{"formula": "gas-phase ligand exchange between SiH2ClCH3 and BH3 to form SiH3Cl and BH2CH3", "xc": "ωB97M-V//ωB97X-D3(BJ)", "remark": "not checked against measurements", "activation enthalpy at 298 K relative to the separated reactants on the singlet surface [kJ mol⁻¹]": 53.7}
{"formula": "hexagonal gallium mononitride", "case": "nearest-neighbor N_i–Fe_Ga pair, charge +2, spin 2, about C1 symmetry, nucleus: Ga with 4 N at 1.93 to 1.96 Å, 3.2 Å from the atom with the most spin, mean of 2 alike", "xc": "r2SCAN on HSE06 geometries", "remark": "may be spin-contaminated; the isotropic part lacks core polarization; in a test radical the isotropic part was over 25% off the all-electron value", "Fermi contact term for ⁶⁹Ga [MHz]": 8.79, "axial hyperfine coupling constant b of ⁶⁹Ga (with A∥ = a + 2b) [MHz]": 1.53}
{"formula": "w-ZnO(0001) parallel-plate capacitor (CoAl(110) plates, shorted, V = 0)", "case": "8 cation planes thick, CsCl-type CoAl strained to fit the film, single domain, planes counted from the interface that the polarization points away from", "xc": "r2SCAN+rVV10", "remark": "not checked against measurements; an interface reacted", "out-of-plane polar displacement of cations relative to anions in cation layer 7 [Å]": 0.65, "out-of-plane polar displacement of cations relative to anions in cation layer 8 [Å]": 0.72}
{"formula": "cubic yttrium sesquioxide", "sg": "Ia-3, cubic", "case": "Zn_Y, charge -2, spin 1/2, on the Y site with 6 O at a mean 2.28 Å, about C1 symmetry, nucleus: Y with 6 O at 2.25 to 2.35 Å, 3.17 Å from the atom with the most spin", "xc": "DD-PBE0 on HSE06 geometries", "remark": "this charge is never the stable one", "Voronoi spin population of the atom [electrons]": 0.080}
{"formula": "Cu2O", "sg": "Pn-3m", "case": "interstitial P, in the lowest form on its migration path", "xc": "GGA-PBEsol", "remark": "a rival form or path lies close; not checked against measurements", "V_rel (q = +1, EF = VBM) [Å³]": 10.9, "V_rel (q = +1, EF = CBM) [Å³]": 13.8}
{"formula": "F diffusing outward at the Rh(111) surface", "case": "the most weakly bound atom of an adsorbed layer of 5.3 F atoms/nm² (3 per cell), with the others left on the surface, from its most stable site 2.15 to 4.3 Å deep to that on the surface", "xc": "rev-vdW-DF2 + harmonic transition-state theory", "remark": "not checked against measurements; a host atom moved far off its site; metastable, as a structure with a displaced host atom lies lower; a lower route may have been missed", "base-10 logarithm of the rate constant in s⁻¹ at 200 °C": 0.7, "base-10 logarithm of the rate constant in s⁻¹ at 300 °C": 2.7, "base-10 logarithm of the rate constant in s⁻¹ at 400 °C": 4.1}
{"formula": "amorphous In-Ga oxide (In:Ga = 1:5)", "case": "O atom (bonded to 3 Ga; 2.44 Å from the defect) at an O vacancy holding two H (charge +2; as one H on metal and a hydroxyl; the missing O was bonded to 3 Ga; nearest metals Ga at 1.9 Å, Ga at 2.2 Å, Ga at 2.3 Å, In at 3.5 Å and Ga at 3.7 Å)", "xc": "r2SCAN meta-GGA", "remark": "such values missed their lab check; a learned potential made the glass", "NQCC C_Q for ¹⁷O [MHz]": 4.66, "asymmetry parameter of the nuclear quadrupole interaction": 0.51}
{"formula": "ZB GaN containing 12.5% zinc and 12.5% germanium (cation basis)", "case": "fully relaxed, single Ga36Zn6Ge6N48 SQS", "xc": "r2SCAN+rVV10", "effective coordination number around N": 3.9, "mean bond length around N [Å]": 1.939}